According to r2SCAN+D3(BJ), a sheet of Sb₂SSe₂ (bilayer, one layer rotated by 180°, Se directly above S) has a calculated smallest direct gap of 0.547 eV.
According to HSE06+D3, a sheet of SiP has a calculated smallest direct gap of 3.058 eV.
At the LDA level, a sheet of GeP (two monolayers in the same orientation, phosphorus above germanium) shows a calculated smallest direct gap of 1.477 eV.
At the HISS+SOC level, a sheet of PbAt₂ (bilayer, parallel stacking, At above subsurface At) shows a calculated smallest direct gap of 1.158 eV.
According to HSE06+D3, a sheet of GaTeSiAs (parallel bilayer, Te-on-Te stacking) has a calculated smallest direct gap of 1.512 eV and a binding energy of the two layers of 0.197 J/m².
At the HSE06+D3(BJ) level, a sheet of InGaSe₂ shows a calculated smallest direct gap of 2.531 eV.
According to r2SCAN+D3(BJ), a sheet of Te₂As₂S has a calculated smallest direct gap of 1.182 eV.
According to HISS, a sheet of PbZnSeTe (two monolayers in the same orientation, selenium above zinc) has a calculated smallest direct gap of 1.925 eV.
At the HSE level, a sheet of SnAt2 (two layers, turned 180°, At over At) shows a calculated smallest direct gap of 2.232 eV.
At the HSE12s level, a sheet of CaTlSCl (two layers, parallel, Tl over Cl) shows a calculated smallest direct gap of 1.811 eV.
At the rVV10 level, a sheet of CaMgSbI shows a calculated smallest direct gap of 1.970 eV.
According to HSE, a sheet of PbZnSe₂ has a calculated smallest direct gap of 1.073 eV.